DFT results

Crystal & Case & Method & Remark & Result \\
\hline
low-density a-InGaZnO₄ model with ρ = 4.75 g·cm⁻³ & In atom (bonded to 5 O; 2.72 Å from the defect) at interstitial H (charge -1; as a hydroxyl; nearest metals Zn at 2.3 Å, In at 2.6 Å, In at 2.7 Å, In at 2.8 Å and Ga at 2.9 Å) & r2SCAN meta-GGA & such values missed their lab check, which had only other elements; a learned potential made the glass; metals trap two of the electrons, and in HSE06 such forms are almost never as stable as charge +1; includes a lasting rearrangement of the glass & ¹¹⁵In NQCC (C_Q) -181 MHz; EFG tensor asymmetry 0.46 \\
amorphous indium gallium zinc oxide with an atomic ratio of In:Ga:Zn = 3:1:2 & In atom (bonded to 5 O at 2.07 to 2.26 Å), defect-free, quenched sample 2 & r2SCAN with semicore states & such values missed their lab check, which had only other elements; a learned potential made the glass & ¹¹⁵In NQCC (C_Q) 263 MHz \\
amorphous In-Ga oxide (In:Ga = 1:1) & In atom (bonded to 5 O; 3.17 Å from the defect) at interstitial H (charge -1; as a hydroxyl; nearest metals Ga at 2.5 Å, In at 2.6 Å, Ga at 2.8 Å, In at 3.2 Å and In at 3.3 Å) & r2SCAN meta-GGA & such values missed their lab check, which had only other elements; a learned potential made the glass; metals trap two of the electrons, and in HSE06 such forms are almost never as stable as charge +1 & ¹¹⁵In NQCC (C_Q) -188 MHz; EFG tensor asymmetry 0.83 \\
a-In-Zn-O (cation ratio In:Zn = 1:2) & In atom (bonded to 6 O; 3.65 Å from the defect) at interstitial H (charge -1; as H on metal; nearest metals In at 1.9 Å, In at 1.9 Å, In at 3.1 Å, Zn at 3.1 Å and Zn at 3.2 Å) & HSE06 on r2SCAN geometries & such values missed their lab check, which had only other elements; a learned potential made the glass; usually not the lowest form at this charge; the sign means little, as η is near 1 & ¹¹⁵In NQCC (C_Q) 111 MHz \\
amorphous indium gallium zinc oxide with an atomic ratio of In:Ga:Zn = 3:1:1 & In atom (bonded to 5 O; 2.67 Å from the defect) at an O vacancy holding one H (charge +1; as H on metal; the missing O was bonded to 3 In and 1 Ga; nearest metals Ga at 1.7 Å, In at 2.3 Å, In at 2.6 Å, In at 2.7 Å and In at 3.3 Å) & HSE06 on r2SCAN geometries & such values missed their lab check, which had only other elements; a learned potential made the glass & ¹¹⁵In NQCC (C_Q) -427 MHz \\
amorphous indium gallium zinc oxide with an atomic ratio of In:Ga:Zn = 5:1:3 & In atom (bonded to 6 O; 3.67 Å from the defect) at an O vacancy holding two H (charge 0; as two H on metals; the missing O was bonded to 3 In and 1 Zn; nearest metals In at 2.0 Å, In at 2.5 Å, Zn at 2.5 Å, In at 2.7 Å and In at 2.8 Å) & HSE06 on r2SCAN geometries & such values missed their lab check, which had only other elements; a learned potential made the glass; includes a lasting rearrangement of the glass & ¹¹⁵In NQCC (C_Q) -111 MHz \\
a-In-Ga-O (cation ratio In:Ga = 3:1) & In atom (bonded to 6 O at 2.07 to 2.65 Å), defect-free, quenched sample 1 & HSE06 on r2SCAN geometries & such values missed their lab check, which had only other elements; a learned potential made the glass & ¹¹⁵In NQCC (C_Q) -233 MHz \\
amorphous indium gallium zinc oxide with an atomic ratio of In:Ga:Zn = 10:1:1 & In atom (bonded to 5 O at 2.00 to 2.27 Å), defect-free, quenched sample 2 & r2SCAN meta-GGA & such values missed their lab check, which had only other elements; a learned potential made the glass; the sign means little, as η is near 1 & ¹¹⁵In NQCC (C_Q) -161 MHz; EFG tensor asymmetry 0.94 \\
In₂O₃ in the amorphous state & In atom (bonded to 5 O; to 6 O without the defect; 3.22 Å from the defect) at interstitial H (charge -1; as a hydroxyl; nearest metals In at 2.7 Å, In at 2.9 Å, In at 2.9 Å, In at 3.0 Å and In at 3.2 Å) & HSE06 on r2SCAN geometries & such values missed their lab check, which had only other elements; a learned potential made the glass; the structure isn't a minimum in HSE06; it may ionize in a larger cell; metals trap two of the electrons, and in HSE06 such forms are almost never as stable as charge +1; includes a lasting rearrangement of the glass; the sign means little, as η is near 1 & ¹¹⁵In NQCC (C_Q) -223 MHz \\
amorphous indium gallium zinc oxide with an atomic ratio of In:Ga:Zn = 2:1:1 & In atom (bonded to 5 O and 1 H; to 6 O without the defect; 2.08 Å from the defect) at an O vacancy holding one H (charge +1; as H on metal; the missing O was bonded to 1 In, 1 Ga and 1 Zn; nearest metals Ga at 1.7 Å, Zn at 2.1 Å, In at 2.1 Å, In at 3.6 Å and In at 3.8 Å) & r2SCAN meta-GGA & such values missed their lab check, which had only other elements; a learned potential made the glass & ¹¹⁵In NQCC (C_Q) -253 MHz; EFG tensor asymmetry 0.77 \\
amorphous indium gallium zinc oxide with an atomic ratio of In:Ga:Zn = 1:3:6 & In atom (bonded to 6 O at 2.08 to 2.28 Å), defect-free, quenched sample 2 & LAK on r2SCAN geometries & such values missed their lab check, which had only other elements; a learned potential made the glass & ¹¹⁵In NQCC (C_Q) 114 MHz \\
a-In-Zn-O (cation ratio In:Zn = 1:1) & In atom (bonded to 5 O at 2.02 to 2.30 Å) (the higher in coupling of 2 such), defect-free, quenched sample 1 & r2SCAN with semicore states & such values missed their lab check, which had only other elements; a learned potential made the glass & ¹¹⁵In NQCC (C_Q) -189 MHz \\
amorphous indium gallium zinc oxide with an atomic ratio of In:Ga:Zn = 5:1:6 & In atom (with a share of the trapped electrons; neighbours O at 2.16, 2.23 and 2.25 Å; nearest metal Zn at 2.83 Å; 2.78 Å from the defect) at interstitial H (charge -1; as a hydroxyl; nearest metals Zn at 2.4 Å, Ga at 2.5 Å, Zn at 2.6 Å, In at 2.8 Å and In at 3.0 Å) & HSE06 on r2SCAN geometries & such values missed their lab check, which had only other elements; a learned potential made the glass; it may ionize in a larger cell; metals trap two of the electrons, and in HSE06 such forms are almost never as stable as charge +1 & ¹¹⁵In NQCC (C_Q) -283 MHz; EFG tensor asymmetry 0.71 \\
amorphous In-Zn oxide (In:Zn = 5:1) & In atom (bonded to 5 O at 2.08 to 2.28 Å) (the lower in coupling of 2 such), defect-free, quenched sample 1 & r2SCAN with semicore states & such values missed their lab check, which had only other elements; a learned potential made the glass & ¹¹⁵In NQCC (C_Q) -275 MHz \\
amorphous In-Ga-Zn oxide (In:Ga:Zn = 2:1:2) & In atom (bonded to 5 O; 3.79 Å from the defect) at interstitial H (charge -1; as a hydroxyl; nearest metals In at 2.6 Å, In at 2.6 Å, Zn at 2.7 Å, Zn at 2.8 Å and Zn at 3.0 Å) & r2SCAN meta-GGA & such values missed their lab check, which had only other elements; a learned potential made the glass; it may ionize in a larger cell; metals trap two of the electrons, and in HSE06 such forms are almost never as stable as charge +1; includes a lasting rearrangement of the glass; the sign means little, as η is near 1 & ¹¹⁵In NQCC (C_Q) -210 MHz; EFG tensor asymmetry 0.90 \\
amorphous In-Ga-Zn oxide (In:Ga:Zn = 2:2:1) & In atom (bonded to 5 O at 2.01 to 2.32 Å), defect-free, quenched sample 7 & HSE06 on r2SCAN geometries & such values missed their lab check, which had only other elements; a learned potential made the glass; the sign means little, as η is near 1 & ¹¹⁵In NQCC (C_Q) -260 MHz \\
amorphous In-Ga-Zn oxide (In:Ga:Zn = 4:1:1) & In atom (with a share of the trapped electrons; neighbours O at 2.12, 2.14, 2.23 and 2.33 Å; nearest metal Zn at 2.57 Å; 2.33 Å from the defect) at interstitial H (charge -1; as a hydroxyl; nearest metals In at 2.3 Å, Zn at 2.4 Å, In at 2.6 Å, In at 2.7 Å and In at 3.4 Å) & HSE06 on r2SCAN geometries & such values missed their lab check, which had only other elements; a learned potential made the glass; it may ionize in a larger cell; metals trap two of the electrons, and in HSE06 such forms are almost never as stable as charge +1; includes a lasting rearrangement of the glass & ¹¹⁵In NQCC (C_Q) -233 MHz; EFG tensor asymmetry 0.74 \\
amorphous indium gallium zinc oxide with an atomic ratio of In:Ga:Zn = 2:3:1 & In atom (bonded to 5 O; 3.50 Å from the defect) at interstitial H (charge -1; as H on metal; nearest metals Ga at 1.6 Å, In at 2.2 Å, Ga at 3.0 Å, Zn at 3.0 Å and Ga at 3.3 Å) & r2SCAN meta-GGA & such values missed their lab check, which had only other elements; a learned potential made the glass; usually not the lowest form at this charge; includes a lasting rearrangement of the glass & ¹¹⁵In NQCC (C_Q) 157 MHz; EFG tensor asymmetry 0.83 \\
amorphous indium gallium zinc oxide with an atomic ratio of In:Ga:Zn = 4:2:3 & In atom (bonded to 6 O at 2.08 to 2.37 Å), defect-free, quenched sample 3 & r2SCAN meta-GGA & such values missed their lab check, which had only other elements; a learned potential made the glass & ¹¹⁵In NQCC (C_Q) -178 MHz; EFG tensor asymmetry 0.34 \\
amorphous indium gallium zinc oxide with an atomic ratio of In:Ga:Zn = 1:3:2 & In atom (bonded to 6 O; to 5 O without the defect; 3.81 Å from the defect) at an O vacancy holding one H (charge +1; as H on metal; the missing O was bonded to 2 Ga and 1 Zn; nearest metals Ga at 1.7 Å, Zn at 1.9 Å, Ga at 2.1 Å, Ga at 2.9 Å and In at 3.5 Å) & r2SCAN meta-GGA & such values missed their lab check, which had only other elements; a learned potential made the glass & ¹¹⁵In NQCC (C_Q) 174 MHz; EFG tensor asymmetry 0.83 \\
amorphous indium gallium zinc oxide with an atomic ratio of In:Ga:Zn = 1:1:2 & In atom (bonded to 5 O; to 6 O without the defect; 2.34 Å from the defect) at an O vacancy (charge 0; the missing O was bonded to 2 In and 2 Zn; nearest metals Zn at 1.7 Å, In at 1.7 Å, In at 2.3 Å, Zn at 3.0 Å and Ga at 3.5 Å) & r2SCAN meta-GGA & such values missed their lab check, which had only other elements; a learned potential made the glass; the structure isn't a minimum in HSE06 & ¹¹⁵In NQCC (C_Q) -233 MHz; EFG tensor asymmetry 0.64 \\